CaRhSi in P4/nmm, (100) surface, 6.1 Å film
functional: PET-OMAD-S (machine-learned potential)
surface energy γ: 1.20 J/m²

MgRhPdZn in F-43m, (110) surface, 8.6 Å film
functional: HSE06 hybrid DFT
remark: doubtful: it includes the strain energy of another functional's geometry
surface energy γ: 1.49 J/m²

Rb2TlBr3 in Immm, (001) face, 21.5 Å thick film
functional: HSE06 hybrid DFT
surface energy γ: 0.19 J/m²

ordered Cd0.2Hg0.6Zn0.2Se in Imm2, (010) face, 8.5 Å thick film
functional: SG4
remark: doubtful: it includes the strain energy of another functional's geometry
surface energy γ: 0.20 J/m²